[r2SCAN+rVV10] amorphous SiO2 surface with 4.1 OH groups per nm², band of the N-C stretch of CH2 bonded to C and N (mixed with the N-C stretch of CH3 bonded to N; the highest in wavenumber of 3 such; one mode per cell) at the reacting site before the step O-H* + O-Hf(NEtMe)3* → (O)2Hf(NEtMe)2* + HNEtMe (earlier: Hf(NEtMe)4 binds at O-H and loses NEtMe as HNEtMe), lateral cell size 1.5 nm² (remark: not checked against measurements; one small patch, and a learned potential made the glass): absolute IR intensity A per cell (E-field perpendicular to the surface) = 3.8 km/mol